{"formula": "Am1 Np2 O6", "sg": "P-3m1", "xc": "r2SCAN+U", "n(Np 6d) per atom summed over filled states": 1.4, "centroid of the occupied Np 6d PDOS (EF = 0) [eV]": -4.49, "n(Np 5f) per atom summed over filled states": 3.7, "centroid of the occupied Np 5f PDOS (EF = 0) [eV]": -1.36, "n(Am 6d) per atom summed over filled states": 1.2, "centroid of the occupied Am 6d PDOS (EF = 0) [eV]": -4.32}
{"formula": "P2 V3", "sg": "P4/m", "xc": "DFT-r2SCAN", "n(V 3d) per atom summed over filled states": 4.1, "centroid of the occupied V 3d PDOS (EF = 0) [eV]": -2.17, "n(P 3p) per atom summed over filled states": 3.7, "centroid of the occupied P 3p PDOS (EF = 0) [eV]": -4.53}
{"formula": "In12GaSn3", "sg": "P4/mmm", "xc": "DFT-r2SCAN", "n(Ga 4p) per atom summed over filled states": 1.7, "centroid of the occupied Ga 4p PDOS (EF = 0) [eV]": -3.39, "n(Sn 5s) per atom summed over filled states": 1.6, "centroid of the occupied Sn 5s PDOS (EF = 0) [eV]": -6.53, "n(Sn 5p) per atom summed over filled states": 2.3, "centroid of the occupied Sn 5p PDOS (EF = 0) [eV]": -3.01}
{"formula": "DyMoO4Br", "sg": "P-1", "xc": "DFT-r2SCAN", "n(Dy 5d) per atom summed over filled states": 1.2, "DOS-weighted average of E − E_VBM over occupied Dy 5d states [eV]": -3.89, "n(Mo 4d) per atom summed over filled states": 3.4, "DOS-weighted average of E − E_VBM over occupied Mo 4d states [eV]": -5.42, "n(O 2p) per atom summed over filled states": 4.7, "DOS-weighted average of E − E_VBM over occupied O 2p states [eV]": -3.75}
{"formula": "Br5 In2 Sr1 Tl1", "sg": "Cmc2₁", "xc": "r2SCAN+rVV10", "n(Br 4p) per atom summed over filled states": 5.5, "DOS-weighted average of E − E_VBM over occupied Br 4p states [eV]": -2.49}
{"formula": "Ge2SbO6", "sg": "C2/c", "xc": "DFT-r2SCAN", "n(Sb 5p) per atom summed over filled states": 1.2, "centroid of the occupied Sb 5p PDOS (EF = 0) [eV]": -7.13, "n(O 2p) per atom summed over filled states": 5.0, "centroid of the occupied O 2p PDOS (EF = 0) [eV]": -5.19}
{"formula": "Ag1 Ir3 La2 Sb4", "sg": "P-4m2", "xc": "DFT-r2SCAN", "n(Ag 4d) per atom summed over filled states": 9.8, "centroid of the occupied Ag 4d PDOS (EF = 0) [eV]": -5.58, "n(Sb 5s) per atom summed over filled states": 1.5, "centroid of the occupied Sb 5s PDOS (EF = 0) [eV]": -10.32, "n(Sb 5p) per atom summed over filled states": 3.4, "centroid of the occupied Sb 5p PDOS (EF = 0) [eV]": -4.04}
{"formula": "CsLiPbCl4", "sg": "P21/m", "xc": "r2SCAN+rVV10", "n(Cs 5p) per atom summed over filled states": 6.0, "DOS-weighted average of E − E_VBM over occupied Cs 5p states [eV]": -6.38, "n(Pb 6s) per atom summed over filled states": 2.0, "DOS-weighted average of E − E_VBM over occupied Pb 6s states [eV]": -5.78, "n(Pb 6p) per atom summed over filled states": 1.2, "n(Cl 3p) per atom summed over filled states": 5.6}
{"formula": "Mg3Ir3Ga2B", "sg": "P-62m", "xc": "DFT-r2SCAN", "n(B 2p) per atom summed over filled states": 2.7, "centroid of the occupied B 2p PDOS (EF = 0) [eV]": -5.05}
{"formula": "Au1 Fr5 O2 Te1", "sg": "P4/mmm", "xc": "r2SCAN+rVV10", "n(Au 5d) per atom summed over filled states": 9.4, "DOS-weighted average of E − E_VBM over occupied Au 5d states [eV]": -3.61, "n(O 2p) per atom summed over filled states": 5.3, "DOS-weighted average of E − E_VBM over occupied O 2p states [eV]": -1.87, "n(Te 5s) per atom summed over filled states": 1.9, "DOS-weighted average of E − E_VBM over occupied Te 5s states [eV]": -9.88}
{"formula": "Au11 In9", "sg": "C2/m", "xc": "DFT-r2SCAN", "n(Au 5d) per atom summed over filled states": 9.6, "centroid of the occupied Au 5d PDOS (EF = 0) [eV]": -5.01, "n(In 5s) per atom summed over filled states": 1.3, "centroid of the occupied In 5s PDOS (EF = 0) [eV]": -5.78, "n(In 5p) per atom summed over filled states": 2.1, "centroid of the occupied In 5p PDOS (EF = 0) [eV]": -3.87}
{"formula": "C3 Ti2 Zr1", "sg": "P-3m1", "xc": "DFT-r2SCAN", "n(Zr 4d) per atom summed over filled states": 2.8, "n(Ti 3d) per atom summed over filled states": 2.7, "n(C 2p) per atom summed over filled states": 3.3, "centroid of the occupied C 2p PDOS (EF = 0) [eV]": -2.86}
{"formula": "As1 Br1 Ge1 Hg1", "sg": "P3m1", "xc": "r2SCAN+rVV10", "n(Hg 5d) per atom summed over filled states": 9.9, "DOS-weighted average of E − E_VBM over occupied Hg 5d states [eV]": -6.67, "n(Ge 4s) per atom summed over filled states": 1.4, "DOS-weighted average of E − E_VBM over occupied Ge 4s states [eV]": -8.66, "n(Ge 4p) per atom summed over filled states": 2.7, "n(As 4s) per atom summed over filled states": 1.7}
{"formula": "Zr4NiN2", "sg": "Cmcm", "xc": "DFT-r2SCAN", "n(Zr 4d) per atom summed over filled states": 2.8, "centroid of the occupied Zr 4d PDOS (EF = 0) [eV]": -2.52, "n(Ni 3d) per atom summed over filled states": 8.8, "centroid of the occupied Ni 3d PDOS (EF = 0) [eV]": -2.40, "n(N 2p) per atom summed over filled states": 4.1, "centroid of the occupied N 2p PDOS (EF = 0) [eV]": -4.83}
{"formula": "Mo1 Sn3 Ti12", "sg": "Pmmm", "xc": "DFT-r2SCAN", "n(Sn 5p) per atom summed over filled states": 3.4, "centroid of the occupied Sn 5p PDOS (EF = 0) [eV]": -3.07}
{"formula": "Ba1 Ca2 O5 Pt1", "sg": "Immm", "xc": "DFT-r2SCAN", "n(Ba 5p) per atom summed over filled states": 5.9, "DOS-weighted average of E − E_VBM over occupied Ba 5p states [eV]": -11.98, "n(Pt 5d) per atom summed over filled states": 7.6, "DOS-weighted average of E − E_VBM over occupied Pt 5d states [eV]": -4.21, "n(O 2p) per atom summed over filled states": 5.2, "DOS-weighted average of E − E_VBM over occupied O 2p states [eV]": -2.95}
{"formula": "La2 Pd1 Rh3 Sn4", "sg": "P-4m2", "xc": "DFT-r2SCAN", "n(La 5d) per atom summed over filled states": 2.0, "centroid of the occupied La 5d PDOS (EF = 0) [eV]": -2.26, "n(La 4f) per atom summed over filled states": 0.2, "centroid of the occupied La 4f PDOS (EF = 0) [eV]": -1.65, "n(Rh 4d) per atom summed over filled states": 8.5, "centroid of the occupied Rh 4d PDOS (EF = 0) [eV]": -2.32}
{"formula": "Bi3 Pd12 Si1", "sg": "P4/mmm", "xc": "DFT-r2SCAN", "n(Bi 6p) per atom summed over filled states": 3.0, "centroid of the occupied Bi 6p PDOS (EF = 0) [eV]": -4.70}
{"formula": "Ca1 Ga1 Zn1", "sg": "P-6m2", "xc": "DFT-r2SCAN", "n(Zn 3d) per atom summed over filled states": 10, "centroid of the occupied Zn 3d PDOS (EF = 0) [eV]": -7.40, "n(Ga 4s) per atom summed over filled states": 1.6, "centroid of the occupied Ga 4s PDOS (EF = 0) [eV]": -6.19, "n(Ga 4p) per atom summed over filled states": 3.3, "centroid of the occupied Ga 4p PDOS (EF = 0) [eV]": -1.93}
{"formula": "SrCaFeO4", "sg": "I4mm", "xc": "r2SCAN+U", "n(Fe 3d) per atom summed over filled states": 5.6, "centroid of the occupied Fe 3d PDOS (EF = 0) [eV]": -6.36, "n(O 2p) per atom summed over filled states": 5.2, "centroid of the occupied O 2p PDOS (EF = 0) [eV]": -2.85}
{"formula": "La2 Rh1 Te1", "sg": "P2₁/m", "xc": "r2SCAN+rVV10", "n(La 5d) per atom summed over filled states": 2.0, "centroid of the occupied La 5d PDOS (EF = 0) [eV]": -2.56, "n(La 4f) per atom summed over filled states": 0.2, "centroid of the occupied La 4f PDOS (EF = 0) [eV]": -2.17, "n(Rh 4d) per atom summed over filled states": 8.3, "centroid of the occupied Rh 4d PDOS (EF = 0) [eV]": -2.53}
{"formula": "Al1 W2", "sg": "P-3m1", "xc": "DFT-r2SCAN", "n(W 5d) per atom summed over filled states": 5.1, "centroid of the occupied W 5d PDOS (EF = 0) [eV]": -2.93, "n(Al 3p) per atom summed over filled states": 2.3, "centroid of the occupied Al 3p PDOS (EF = 0) [eV]": -4.25}
{"formula": "Cs1 S2 Sm1", "sg": "R-3m", "xc": "r2SCAN+rVV10", "n(Cs 5p) per atom summed over filled states": 6.0, "DOS-weighted average of E − E_VBM over occupied Cs 5p states [eV]": -7.85, "n(Sm 5d) per atom summed over filled states": 1.8, "n(S 3p) per atom summed over filled states": 4.9, "DOS-weighted average of E − E_VBM over occupied S 3p states [eV]": -1.26}
{"formula": "C18H10Cd2N4O12", "sg": "C2/m", "xc": "r2SCAN+rVV10", "n(N 2p) per atom summed over filled states": 3.5, "DOS-weighted average of E − E_VBM over occupied N 2p states [eV]": -4.78, "n(H 1s) per atom summed over filled states": 0.5, "DOS-weighted average of E − E_VBM over occupied H 1s states [eV]": -6.84}
{"formula": "sodium germanide", "sg": "C2/c", "xc": "DFT-r2SCAN", "n(Ge 4s) per atom summed over filled states": 1.6, "DOS-weighted average of E − E_VBM over occupied Ge 4s states [eV]": -7.33, "n(Ge 4p) per atom summed over filled states": 3.0, "DOS-weighted average of E − E_VBM over occupied Ge 4p states [eV]": -1.94}
{"formula": "K2 O2 Sn1", "sg": "P2₁2₁2₁", "xc": "DFT-r2SCAN", "n(O 2p) per atom summed over filled states": 5.1, "DOS-weighted average of E − E_VBM over occupied O 2p states [eV]": -2.24}
{"formula": "Ag1 Au1 Ti1", "sg": "P4/nmm", "xc": "DFT-r2SCAN", "n(Ti 3d) per atom summed over filled states": 2.9, "centroid of the occupied Ti 3d PDOS (EF = 0) [eV]": -1.68, "n(Ag 4d) per atom summed over filled states": 9.9, "centroid of the occupied Ag 4d PDOS (EF = 0) [eV]": -4.83, "n(Au 5d) per atom summed over filled states": 9.6, "centroid of the occupied Au 5d PDOS (EF = 0) [eV]": -5.24}
{"formula": "Cu2 K3 P2 Rb1", "sg": "Pm", "xc": "r2SCAN+rVV10", "n(Rb 4p) per atom summed over filled states": 6.0, "DOS-weighted average of E − E_VBM over occupied Rb 4p states [eV]": -12.16, "n(K 3p) per atom summed over filled states": 6.0, "DOS-weighted average of E − E_VBM over occupied K 3p states [eV]": -14.94, "n(Cu 3d) per atom summed over filled states": 9.8, "DOS-weighted average of E − E_VBM over occupied Cu 3d states [eV]": -2.15}
{"formula": "Cu1 Ni2 Zn6", "sg": "P-3m1", "xc": "DFT-r2SCAN", "n(Ni 3d) per atom summed over filled states": 9.1, "centroid of the occupied Ni 3d PDOS (EF = 0) [eV]": -1.71, "n(Cu 3d) per atom summed over filled states": 9.8, "centroid of the occupied Cu 3d PDOS (EF = 0) [eV]": -3.46, "n(Zn 3d) per atom summed over filled states": 10, "centroid of the occupied Zn 3d PDOS (EF = 0) [eV]": -7.75}
{"formula": "N2 O1 Ti2", "sg": "P1", "xc": "DFT-r2SCAN", "n(Ti 3d) per atom summed over filled states": 2.1, "DOS-weighted average of E − E_VBM over occupied Ti 3d states [eV]": -3.31, "n(O 2p) per atom summed over filled states": 4.9, "DOS-weighted average of E − E_VBM over occupied O 2p states [eV]": -4.08, "n(N 2p) per atom summed over filled states": 4.1, "DOS-weighted average of E − E_VBM over occupied N 2p states [eV]": -2.57}
{"formula": "As1 Cl1 S4 Sb2", "sg": "C2/m", "xc": "r2SCAN+rVV10", "n(Sb 5s) per atom summed over filled states": 1.9, "DOS-weighted average of E − E_VBM over occupied Sb 5s states [eV]": -8.23, "n(Sb 5p) per atom summed over filled states": 2.4, "n(As 4s) per atom summed over filled states": 2.0, "DOS-weighted average of E − E_VBM over occupied As 4s states [eV]": -9.80, "n(As 4p) per atom summed over filled states": 2.5}
{"formula": "Cs1 Np2 O7 Sr1", "sg": "C2/m", "xc": "r2SCAN+U", "n(O 2p) per atom summed over filled states": 4.6, "DOS-weighted average of E − E_VBM over occupied O 2p states [eV]": -3.03}